Calculated properties

With PET-OMat-S+D3(BJ) (machine-learned potential), we obtain for In3As2P [Cmc21] a volume per atom of 27.5 A^3/atom. With PBEsol+DMFT, we obtain for CrFe2Al [P4/mmm] a largest long-lived d-shell local moment in the paramagnetic state of 0.516 μ_B, a maximum equal-time d-shell moment of 2.040 μ_B and a quasiparticle mass renormalization of 1.560. With DFT-PBEsol, we obtain for MgPtP [Pmc21] a DOS near E_F (about ±0.4 eV) of 0.256 states/eV per atom. Calculations on the (110) surface of WRh [P4/mmm] (11.6 Å film) with MS-PBEl yield a DOS near E_F (about ±0.2 eV) of 0.765 states/eV per atom. Calculations on ordered Hf0.25Ti0.75MoC2 [P2/m] with DFT (r2SCAN) yield a DOS near E_F (about ±0.4 eV) of 0.320 states/eV per atom. Calculations on the (100) surface plane of AgPbSeF [P4/nmm] (thickness t = 12.3 Å) with HISS yield a calculated smallest direct gap of 2.504 eV. Calculations on the (10-10) surface of MgScNi [P-62m] (18.2 Å film) with DFT (LDA) (remark: doubtful: it includes the strain energy of another functional's geometry) yield a surface formation energy of 1.30 J m-2. Calculations on Lu substituting for Mg (4-fold site) in Mg3BN3 [P4/mmm] (1 in 12) with LAK (remark: doubtful: it includes the strain energy of another functional's geometry) yield a ΔE_sub of -0.43 eV.